Crystal & Space group & Case & Functional & Remark & Result \\
\hline
Al$_{3}$Hf & I4/mmm & isolated 1.99 nm thick (001) slab, Al3Ti-type (D022), 9 atomic planes, Al-terminated top and bottom, 300 K, transport direction [010] & RPBE on rescaled r2SCAN geometries & not checked against measurements & ballistic conductance per width (Fermi level shifted by -0.2 eV) 10.3 G₀/nm; ballistic conductance per width (Fermi level shifted by -0.1 eV) 10.6 G₀/nm; ballistic conductance per width (Fermi level shifted by +0.1 eV) 10.7 G₀/nm; ballistic conductance per width (Fermi level shifted by +0.2 eV) 11.2 G₀/nm \\
BH$_{3}$* → BH$_{2}$* + H* on Rh(111) precovered with 11.9 F/nm² & - & slab area 1.01 × 10⁻¹⁴ cm² per cell & harmonic transition-state theory on optB88-vdW//rev-vdW-DF2 & the same calculation in rev-vdW-DF2 missed its lab check on clean surfaces' barriers; any barrier to entering the layer is left out & log10 of the reaction probability per collision from the gas (300 °C, if the layer doesn't block it) 0.0 \\
the reaction MoHCp(CO)3* → MoHCp(CO)2* + CO* on Mo(110) precovered with 9.1 NH per nm² & - & 1.75 nm² cell & harmonic transition-state theory on rev-vdW-DF2 & this method missed its lab check on clean surfaces' barriers; the layer has a lower arrangement that the search missed; may be too fast, as any rise to the separated fragments isn't counted & log10 of the reaction probability per collision from the gas (300 °C, if the layer doesn't block it) 0.0 \\
Si & - & gallium-platinum pair ($\mathrm{Ga_{Si}}$–$\mathrm{Pt_{Si}}$), charge 0, spin 1/2, about Cs symmetry, nucleus: Si with 3 Si at 2.34 to 2.36 Å and 1 Ga at 2.39 Å, 4.01 Å from the atom with the most spin & PBEsol on HSE06 geometries & - & net spin on the atom (in its Voronoi cell) 0.040 electrons \\
adsorbate-free Ge(001)-(2×1) & - & reaction SnH4(g) → SnH3* + H* (dissociative adsorption; SnH3 goes to the Ge atom and H to the Sn atom) at neighbouring atoms of two dimers in one row (bare Ge and bare Sn), slab model with a 2.56 nm² lateral cell & r2SCAN+rVV10 & - & length of the new Sn-Ge bond in the product 3.04 Å; length of the new H-Sn bond in the product 1.74 Å \\
C on Si's site near the interface of nitrided SiO2 on the polar faces of 4H-SiC & - & 0.9 Å into the amorphous SiO2 from interface 2, the C face, (000-1), of 4H-SiC against nitrided SiO2, at a site bonded to 1 C + 3 O & DFT-HSE06 & one site in one model; one charge is only metastable; includes a wider rearrangement of the stack; not converged with the cell's size; this method missed its lab check & transition level above valence band of 4H-SiC (+2/0) -0.19 eV; transition level below conduction band of 4H-SiC (+2/0) 3.33 eV; transition level above valence band of amorphous SiO2 (+2/0) 2.08 eV; transition level below conduction band of amorphous SiO2 (+2/0) 5.39 eV \\
the gas-phase protolysis NiCp2 + CH3C(O)OH → Ni(CH3C(O)O)Cp + CpH & - & - & transition-state theory with Eckart tunneling on ωB97M-V//ωB97X-D3(BJ) & this method missed its lab check on rates & log10 of the rate constant in cm³ molecule⁻¹ s⁻¹ (100 °C, high-pressure limit) -23.3; log10 of the rate constant in cm³ molecule⁻¹ s⁻¹ (200 °C, high-pressure limit) -21.4; log10 of the rate constant in cm³ molecule⁻¹ s⁻¹ (300 °C, high-pressure limit) -20.1; log10 of the rate constant in cm³ molecule⁻¹ s⁻¹ (400 °C, high-pressure limit) -19.1 \\
monoclinic ZrO$_{2}$ & P2$_{1}$/c & silicon-oxygen pair ($\mathrm{Si_{Zr}}$–$\mathrm{O_{i}}$), charge -2, at a 3-fold site of O, C1 symmetry, local vibrational mode: the 3rd highest of 3 & DFT-r2SCAN & may lie within the host's longitudinal optical band & share of the mode's kinetic energy (on an O 1.67 Å from the defect's Si) 0.27; share of the mode's kinetic energy (on an O 1.65 Å from the defect's Si) 0.25; share of the mode's kinetic energy (on the defect's Si) 0.25; share of the mode's kinetic energy (on an O 1.63 Å from the defect's Si) 0.07; share of the mode's kinetic energy (on an O 1.68 Å from the defect's Si) 0.02 \\
Rh(CH$_{2}$CHCH$_{2}$)(CO)$_{2}$* ⟶ Rh(CH$_{2}$CHCH$_{2}$)(CO)* + CO* on Al/Rh-terminated RhAl(110) with an Al(CH$_{3}$) areal density of 4.0 per nm² & - & slab area 1.01 × 10⁻¹⁴ cm² per cell & r2SCAN+rVV10//rev-vdW-DF2 & the same calculation in rev-vdW-DF2 missed its lab check on clean surfaces' barriers & reverse activation barrier from the separately adsorbed products 0.94 eV; energy of the transition state relative to the gas-phase reactant -2.80 eV; energy of the transition state less that on the clean surface, both relative to the gas 0.25 eV \\
Si2N2O & Cmc21 & Sc on Si's site, charge 0, spin 1/2, about C1 symmetry, nucleus: O with 2 Si at 1.62 to 1.64 Å, 2.7 Å from the atom with the most spin & DD-PBE0 on HSE06 geometries & - & isotropic ¹⁷O hyperfine coupling a -5.72 MHz; axial ¹⁷O hyperfine coupling b (A∥ = a + 2b) -5.01 MHz; quadrupole coupling eQVzz/h of ¹⁷O -5.53 MHz; net spin on the atom (in its Voronoi cell) 0.026 electrons \\
α-cristobalite SiO$_{2}$(101) surface with 4.9 single silanol groups per nm² & - & band of the O-C stretch of CH2 bonded to C and O (mixed with the skeletal bend at CH2 bonded to C and O; rock of CH2 bonded to C and O; the lower in wavenumber of 2 such; one mode per cell) at the reacting site after the step O-HfCl3* + glycol → O-HfCl2(OCH2CH2OH)* + HCl (earlier: HfCl4 binds at O-H and loses Cl as HCl), computational cell 1.6 nm² in area & r2SCAN+rVV10 & not checked against measurements; the product may have lower forms & infrared intensity (per cell, field normal to the surface) 1.0 km/mol \\
one additional O atom incorporated in an amorphous Ru$_{70}$Ta$_{30}$ matrix & - & one simulation cell, top saddle of the lowest-energy percolating diffusion path, with Ta at 1.96 Å, Ta at 1.97 Å and Ru at 2.12 Å, ZPE neglected & RPBE on rescaled r2SCAN geometries & not checked against measurements; the glass itself settled at a site, which makes this unsure; a most stable site has a host atom moved to another place, and a lower one may have been missed; for H in metallic glasses such barriers are mostly above the measured ones; a learned potential made the glass & activation energy of diffusion 1.66 eV \\
oxygen-assisted abstraction Ir(CH$_{2}$CHCH$_{2}$)$_{3}$* + O* → Ir(CH$_{2}$CHCH$_{2}$)$_{2}$(CH$_{2}$CCH$_{2}$)* + OH* on Ir(211) precovered with 7.7 O per nm² & - & slab area 1.82 × 10⁻¹⁴ cm² per cell & rev-vdW-DF2 & the surface itself rearranges; the layer rearranges into a higher form than its reference, and a lower one may exist & C-H distance in the transition state (breaking bond) 1.41 Å; H-O distance in the transition state (forming bond) 1.21 Å; magnitude of the transition state's imaginary frequency (rigid slab) 1440 cm-1; net Bader charge on the adsorbate in the transition state -0.36 e; zero-point correction to the forward barrier -0.17 eV \\
interstitial Au in fluorinated silica glass (SiOF) containing 7% F & - & averaged over the lowest-energy site in each cell & DD-PBE0 on r2SCAN geometries & not checked against measurements; the glass is a bond-switching model; charge or spin leaves the guest in some cells; an electronic state is unsure; this method may prefer other sites; inside a band & transition level above valence band (+3/+2) -0.12 eV \\
near-interfacial O vacancy in the Al$_{2}$O$_{3}$/GaAs(001) heterostructure (Ga-terminated substrate) & - & 0.1 Å into the amorphous Al2O3 from interface 1, the upper cation-terminated (001) face of GaAs against Al2O3 & DFT-r2SCAN & one site in one model; one charge is only metastable; the glass itself may hold the carrier; the same calculation in HSE06 missed its lab check & transition level above valence band of GaAs (-1/-2) 1.20 eV \\
R3m γ-InSe with 2% Cl_Se (Cl concentration 3.4×10²⁰ cm⁻³) & - & bulk layered structure, periodic neutral dopants, site beside 3 In in the upper half of the layer (along z), host r2SCAN+rVV10 lattice, SOC off & r2SCAN on r2SCAN+rVV10 geometries & the same calculation in HSE06 missed its lab check & calculated change in the band gap on doping (between the host-like band edges) -0.021 eV \\
Nb$_{3}$Al & Pm-3n & unsupported nanowire of diameter 0.59 nm with its axis along [100], made, modeled as a periodic Al$_{2}$Nb$_{6}$ cell of 8 atoms & DFT-r2SCAN & magnetic here, unlike the bulk, perhaps spuriously; functionals differ widely on its moments; another spin state competes & largest atomic magnetic moment 0.47 μB; lowest atomic magnetic moment (negative if opposed to the largest) -0.01 μB; net sum of the atomic magnetic moments (per 8-atom cell) 0.91 μB \\
substitutionally Hf-doped MgZnO$_{2}$ (Pmc21, 6.25% of Zn sites, 1.3×10²¹ cm⁻³) & - & chemically ordered alloy, periodic neutral impurities, r2SCAN lattice of the undoped host, spin-orbit coupling neglected & LAK on r2SCAN geometries & not checked against measurements; one dopant per cell can't show mixed charge states & number of free carriers per dopant in the host's bands 0.00 \\
PtSi & Pnma & MnP-type phase, lattice parameters b < a < c, shear deformation in the (010)[001] system with relaxation of the other stresses & DFT-r2SCAN & this method missed its lab check; in r2SCAN the structure is unstable, or nearly so, even before it's strained; earlier instabilities weren't tested & ideal shear strength (first peak of the true stress) 10.1 GPa \\
hydroxylated bixbyite Y$_{2}$O$_{3}$(111) slab carrying 3.1 bridge-bonded OH per nm² & - & band of the O-H stretch of OH bonded to three Y (one mode per cell) at the reacting site before the step O-H* + SiMe3(NMe2) → O-SiMe3* + HNMe2, computational cell 1.9 nm² in area & rev-vdW-DF2 & such values missed their lab check in r2SCAN+rVV10 & harmonic wavenumber 3685 cm-1 \\
Cl-decorated V_O near the interface between SiO$_{2}$ and the polar GaN surfaces & - & GaN(0001)/a-SiO$_{2}$, Ga face, interface 1, distance 0.7 Å into a-SiO$_{2}$ & DFT-HSE06 & one site in one model; not checked against measurements & binding energy (positive if bound) relative to a free Cl atom (charge +1 before and after) 4.50 eV; binding energy (positive if bound) relative to a free Cl atom (charge 0 before and after) 2.95 eV; binding energy (positive if bound) relative to a free Cl atom (Fermi level at the VBM of GaN) 2.48 eV; binding energy (positive if bound) relative to a free Cl atom (Fermi level at mid-gap of GaN) 4.08 eV \\
Sn-substituted BP (F-43m, B-site dopant fraction 6.25%, dopant concentration 2.7×10²¹ cm⁻³) & - & periodic dopants in the neutral charge state, lattice vectors of the r2SCAN-relaxed undoped host, spin-orbit effects omitted & TASK on r2SCAN geometries & the same calculation in HSE06 missed its lab check & optical effective mass of the electrons 0.417 m_e; unscreened plasma energy 2.98 eV \\
zinc blende Al0.67Sc0.33N with Mg on 2.08% of the cation sites and Si on 2.08% of the cation sites & - & stress-free, one quasi-random Al30Sc16SiMgN48 cell & HSE06 on r2SCAN+rVV10 geometries & not checked against measurements & highest filled level relative to the wurtzite phase's (aligned at the anions) 0.04 eV; lowest empty level relative to the wurtzite phase's (aligned at the anions) -0.85 eV \\
cubic BAs & - & beryllium at the boron position, lowest-energy configuration for each charge state & DD-r2SCAN & not checked against measurements & relaxation volume (charge -1, Fermi level at the valence band top) 5.4 Å³; relaxation volume (charge -1, Fermi level at the conduction band bottom) 6.5 Å³; slope of the formation energy with tensile biaxial strain in the (001) plane (charge -1, Fermi level at the valence band top) -76 meV/%; slope of the formation energy with tensile strain under uniaxial stress along [110] (charge -1, Fermi level at the valence band top) -37 meV/% \\
OH-terminated amorphous HfO$_{2}$ (6.7 OH nm⁻²) & - & band of the O-H stretch of weakly hydrogen-bonded OH bonded to two Hf (the higher in wavenumber of 2 such; 2 modes per cell) at the reacting site before the step O-H* + O-HfCl3* → (O)2HfCl2* + HCl (earlier: HfCl4 binds at O-H and loses Cl as HCl), computational cell 1.2 nm² in area & r2SCAN+rVV10 & such values missed their lab check in r2SCAN+rVV10; one small patch, and a learned potential made the glass & harmonic wavenumber of the band's lowest mode 3732 cm-1; harmonic wavenumber of the band's highest mode 3750 cm-1; harmonic wavenumber (as seen by a field normal to the surface) 3749 cm-1 \\
LaF$_{3}$(0001) surface & - & ligand transfer F* + Zn(CH3)2 → CH3* + ZnF(CH3), which hands CH3 to a top La atom (originally bonded to 9 F), periodic surface cell, 1.33 nm² in area & ωB97M-V//r2SCAN+rVV10 & r2SCAN+rVV10 missed its lab check on barriers; a lower path may exist; the ligand ends on another atom & overall barrier (largest rise from any state to a later one, desorption included) 2.62 eV \\
a 6-atom Sb cluster on 4H-SiC(0001), with one H on each top Si atom & - & lowest form found, unreacted with the surface & DFT-PBEsol & the same calculation in r2SCAN+rVV10 missed its lab check; rests on an intact structure that is metastable against reacting with the surface & binding energy per atom against isolated adatoms (positive if bound) 2.55 eV; energy to detach one atom as an isolated adatom 3.16 eV \\
bare W(110) & - & N atom (bonded to 2 C and Hf, and to W of the surface; one of 3 alike) of intact adsorbed Hf(NEtMe)4, coverage 0.67 per nm² & r2SCAN+rVV10 & - & shortest bond length N-C 1.47 Å; longest bond length N-C 1.48 Å; bond length N-Hf 2.15 Å; bond length N-W (to the surface) 2.36 Å; height above the adsorbate-free surface's top heavy atom 2.5 Å \\
amorphous phase of In-Ga-Zn-O with 2:3:1 cation stoichiometry & - & Ga atom (bonded to 4 O; 3.64 Å from the defect) at interstitial H (charge +1; as a hydroxyl; nearest metals Ga at 2.5 Å, Ga at 2.6 Å, Ga at 2.6 Å, Zn at 2.7 Å and In at 2.8 Å) & HSE06 on r2SCAN geometries & such values missed their lab check; a learned potential made the glass & quadrupole coupling C_Q of ⁷¹Ga 16.0 MHz \\
borophosphosilicate glass (BPSG) with 3 B and 2 P atoms per 14 Si atoms (Si$_{28}$B$_{6}$P$_{4}$O$_{75}$ cell) & - & reaction B-O + CH3OH → B-OCH3 + H-O of one molecule with one B-O bond, at one 1.38 Å bond chosen for a low-energy saddle point, where the B under attack has 3 O neighbours and the leaving O has 1 B and 1 Si, its other bond lying at 127° to this one & r2SCAN+rVV10 & not checked against measurements; the glass is a bond-switching model & energy of the molecule beside the bond before it reacts (relative to the free gas and the empty glass) -0.68 eV \\
ordered Hf$_{0.5}$Zr$_{0.5}$O$_{2}$ & Pc & carbon-hydrogen pair ($\mathrm{C_{O}}$–$\mathrm{H_{i}}$), at an O site coordinated by 1 Hf and 2 Zr (mean distance 2.11 Å), magnetic moment 0 μB in charge state +1 and 1 μB in charge state 0 & r2SCAN + one-dimensional multiphonon theory with HSE06 coupling & a lower electronic state was found; one charge is never the lowest (negative U); the carrier changes its orbital on the way; one vibration describes it poorly; from an extrapolated curve; near or past the s-wave limit, so it only shows fast capture; such values missed their lab check badly, and real capture can be far faster & direct multiphonon capture cross-section at 300 K (electron capture at charge +1) 1.1e-14 cm² \\
AlN & - & oxygen-zinc pair ($\mathrm{O_{N}}$–$\mathrm{Zn_{Al}}$), charge 0, atom: O with 3 Al at 1.87 to 1.88 Å and 1 Zn at 2.25 Å, part of the defect & PBEsol ΔSCF on r2SCAN geometries & such values missed their lab check & core-level O 1s binding-energy shift (relative to O on N's site at charge +1) -1.11 eV \\